DFT results

We ran DFT-PBEsol on NbSiC2 (#156) and found that its unit-cell edge length a is 3.200 Å and its cell parameter along the c axis is 16.43 Å. We ran DFT-PBE on Ti8Si7Ge (#10) and found that its unit-cell edge length a is 4.240 Å, its lattice parameter b is 7.313 Å and its cell parameter along the c axis is 7.638 Å.